DFT results

compound; system; theory; remark; Bader charge of the reacting Zn atom at the transition state [e]; Bader charge of the reacting O atom at the transition state [e]; Bader charge of the reacting Si atom at the transition state [e]; Bader charge of the reacting N atom at the transition state [e]
bare (10-10)-oriented wurtzite ZnO substrate; reaction SiH2(NEt2)2 → SiH2(NEt2)* + NEt2* (dissociative adsorption), 1.34 nm² cell; r2SCAN+rVV10; "crowded by its periodic images; the saddle may be that of another motion"; 1.24; -1.53; 3.00; -1.12